Simulation summary

compound, symmetry, theory, result
tetragonal AlNi6Hf, #123, r2SCAN meta-GGA, plasma frequency 2.83 eV; rms Fermi velocity 2.63 ×10⁵ m/s; resistivity times mean free path 21.3 ×10⁻¹⁶ Ω m²; lowest plasma frequency 2.50 eV; highest plasma frequency 2.98 eV; resistivity times mean free path along best axis 19.8 ×10⁻¹⁶ Ω m²
orthorhombic Ga6PdRu5, #71, r2SCAN meta-GGA, plasma frequency 5.00 eV; rms Fermi velocity 5.61 ×10⁵ m/s; resistivity times mean free path 12.0 ×10⁻¹⁶ Ω m²; lowest plasma frequency 4.51 eV; highest plasma frequency 5.55 eV; resistivity times mean free path along best axis 10.3 ×10⁻¹⁶ Ω m²
cubic Zn13La, #226, r2SCAN meta-GGA, plasma frequency 4.33 eV; rms Fermi velocity 7.10 ×10⁵ m/s; resistivity times mean free path 20.1 ×10⁻¹⁶ Ω m²
Sc2MoIr5B2, P4/mbm, r2SCAN meta-GGA, plasma frequency 4.02 eV; rms Fermi velocity 4.37 ×10⁵ m/s; resistivity times mean free path 13.7 ×10⁻¹⁶ Ω m²; lowest plasma frequency 2.06 eV; highest plasma frequency 6.31 eV; resistivity times mean free path along best axis 5.64 ×10⁻¹⁶ Ω m²
tetragonal Al3CuMn2, #123, r2SCAN meta-GGA, plasma frequency 4.22 eV; rms Fermi velocity 5.05 ×10⁵ m/s; resistivity times mean free path 15.5 ×10⁻¹⁶ Ω m²; lowest plasma frequency 3.78 eV; highest plasma frequency 5.00 eV; resistivity times mean free path along best axis 13.1 ×10⁻¹⁶ Ω m²
NiPtZn, Cm, r2SCAN meta-GGA, plasma frequency 4.94 eV; rms Fermi velocity 5.05 ×10⁵ m/s; resistivity times mean free path 12.7 ×10⁻¹⁶ Ω m²; lowest plasma frequency 4.39 eV; highest plasma frequency 5.44 eV; resistivity times mean free path along best axis 12.1 ×10⁻¹⁶ Ω m²
orthorhombic Al3CuRh2Zr2Hf, #38, r2SCAN meta-GGA, plasma frequency 3.38 eV; rms Fermi velocity 5.17 ×10⁵ m/s; resistivity times mean free path 25.1 ×10⁻¹⁶ Ω m²; lowest plasma frequency 1.67 eV; highest plasma frequency 5.34 eV; resistivity times mean free path along best axis 10.9 ×10⁻¹⁶ Ω m²
Sr3Au6Sn5, Pmmn, r2SCAN meta-GGA, plasma frequency 3.34 eV; rms Fermi velocity 5.25 ×10⁵ m/s; resistivity times mean free path 26.1 ×10⁻¹⁶ Ω m²; lowest plasma frequency 2.58 eV; highest plasma frequency 4.17 eV; resistivity times mean free path along best axis 16.5 ×10⁻¹⁶ Ω m²
La6SiTe5, C2/m, r²SCAN+rVV10, plasma frequency 3.36 eV; rms Fermi velocity 5.31 ×10⁵ m/s; resistivity times mean free path 24.0 ×10⁻¹⁶ Ω m²; lowest plasma frequency 3.25 eV; highest plasma frequency 3.43 eV; resistivity times mean free path along best axis 22.8 ×10⁻¹⁶ Ω m²
La2Ir4CuGe3, P-4m2, r2SCAN meta-GGA, plasma frequency 3.24 eV; rms Fermi velocity 3.88 ×10⁵ m/s; resistivity times mean free path 19.6 ×10⁻¹⁶ Ω m²; lowest plasma frequency 1.99 eV; highest plasma frequency 3.71 eV; resistivity times mean free path along best axis 15.4 ×10⁻¹⁶ Ω m²
rhombohedral Al3ZnHf2, #166, r2SCAN meta-GGA, plasma frequency 3.26 eV; rms Fermi velocity 4.54 ×10⁵ m/s; resistivity times mean free path 21.7 ×10⁻¹⁶ Ω m²; lowest plasma frequency 3.11 eV; highest plasma frequency 3.33 eV; resistivity times mean free path along best axis 20.7 ×10⁻¹⁶ Ω m²
tetragonal NiMnLaSi2, #119, r2SCAN meta-GGA, plasma frequency 3.76 eV; rms Fermi velocity 5.16 ×10⁵ m/s; resistivity times mean free path 20.2 ×10⁻¹⁶ Ω m²; lowest plasma frequency 3.37 eV; highest plasma frequency 4.43 eV; resistivity times mean free path along best axis 15.5 ×10⁻¹⁶ Ω m²
tetragonal Ni4YB2, #136, r2SCAN meta-GGA, plasma frequency 3.93 eV; rms Fermi velocity 3.78 ×10⁵ m/s; resistivity times mean free path 12.8 ×10⁻¹⁶ Ω m²; lowest plasma frequency 2.70 eV; highest plasma frequency 5.64 eV; resistivity times mean free path along best axis 6.74 ×10⁻¹⁶ Ω m²
hexagonal Al3PdZr2, #194, r2SCAN meta-GGA, plasma frequency 3.38 eV; rms Fermi velocity 3.98 ×10⁵ m/s; resistivity times mean free path 18.1 ×10⁻¹⁶ Ω m²; lowest plasma frequency 2.90 eV; highest plasma frequency 4.17 eV; resistivity times mean free path along best axis 12.0 ×10⁻¹⁶ Ω m²
Ni3AsSe, Pmc21, r2SCAN meta-GGA, plasma frequency 3.29 eV; rms Fermi velocity 2.83 ×10⁵ m/s; resistivity times mean free path 14.5 ×10⁻¹⁶ Ω m²; lowest plasma frequency 2.29 eV; highest plasma frequency 4.37 eV; resistivity times mean free path along best axis 8.93 ×10⁻¹⁶ Ω m²
orthorhombic MnErGe, #62, r2SCAN meta-GGA, plasma frequency 1.96 eV; rms Fermi velocity 1.91 ×10⁵ m/s; resistivity times mean free path 25.8 ×10⁻¹⁶ Ω m²; lowest plasma frequency 1.79 eV; highest plasma frequency 2.26 eV; resistivity times mean free path along best axis 18.9 ×10⁻¹⁶ Ω m²